Calculated properties

V_Si near the Si4O5N2/Si(001) interface, 7.7 Å into the Si from interface 1, at a site bonded to 4 Si | HISS (remark: one site in one model; a broken-symmetry spin state; the same calculation in HSE06 missed its lab check) | ε(0/-1) − E_VBM, Si 1.10 eV
ordinary bond between two Si atoms with extra Cl close to where SiO2 meets the (001) face of silicon (interface model 3), 1.6 Å into the Si from interface 1 | TASK (remark: one site in one model; one charge is only metastable; the passivant doesn't stay bonded at the defect; the defect moves or rebonds away from this site; its depth differs with its charge; the same calculation in HSE06 missed its lab check) | ε(+1/0) − E_VBM, Si -0.18 eV
O-vacancy–H complex near the interface of Al-doped HfO2/SiO2 on Si(001), 0.5 Å into the amorphous SiO2 from interface 2, the first interface of SiO2 with HfO2 | HSE06 (remark: one site in one model; one charge is only metastable; includes a wider rearrangement of the stack; this method missed its lab check) | ε(+1/0) − E_VBM, Si 1.95 eV